Q: What does r²SCAN give for rhombohedral Cu₂Pt₃ [R3̄m]?
A: The mean interband ε2 from 800 to 2500 nm is 45.

Q: What does r²SCAN give for tetragonal AlCu₂Pt₂Ti₂Zn [P4̄m2]?
A: The mean interband ε2 from 800 to 2500 nm is 23.

Task: estimate the r2SCAN+rVV10 result for Nb2NiSe4S2 [C2/m].
Answer: mean interband ε2 from 800 to 2500 nm 7.2

Task: estimate the r²SCAN result for trigonal OZr₂ [P3̄1m].
Answer: mean interband ε2 from 800 to 2500 nm 27

Task: estimate the r2SCAN+rVV10 result for tetragonal BiIn₄Te₃ [I4/mmm].
Answer: mean interband ε2 from 800 to 2500 nm 11

Task: estimate the r²SCAN result for YPdPt4Al2 [I4/mmm].
Answer: mean interband ε2 from 800 to 2500 nm 25

Q: What does r²SCAN give for tetragonal B₂Fe₂Ta [I4/mmm]?
A: The mean interband ε2 from 800 to 2500 nm is 35.

Q: What does r²SCAN give for La2Zn4Ga3Al [P-4m2]?
A: The mean interband ε2 from 800 to 2500 nm is 28.

Task: estimate the r²SCAN result for monoclinic AsPd₆Sr₂Zn [C2/m].
Answer: mean interband ε2 from 800 to 2500 nm 26

Q: What does r²SCAN give for tetragonal AgFePt₄ [P4/mmm]?
A: The mean interband ε2 from 800 to 2500 nm is 40.

Q: What does r²SCAN give for La2Al3Ge [P-6m2]?
A: The mean interband ε2 from 800 to 2500 nm is 19.

Q: What does r²SCAN give for tetragonal Cu₄Pt₅Zn [P4/mmm]?
A: The mean interband ε2 from 800 to 2500 nm is 31.